Computed values

Calculations on ThMgPN (space group P4/nmm) with HSE06 hybrid DFT yield a volume of 19.2 Å³ per atom.
With HSE06 hybrid DFT, we obtain for ScHf4Ir2Cu3Sn5 (space group C2) a theoretical least direct gap of 0.62 eV and a theoretical band gap with spin-orbit coupling of 0.22 eV.
With r2SCAN meta-GGA, we obtain for Y₆In₂HfN₉ (space group P3̄1m) an energy of formation of -1.49 eV per atom.
Calculations on a (100)-oriented Mg₈TiHg₇ surface (space group Pmm2) with RPBE yield an adsorption energy of H by RPBE of -0.06 eV.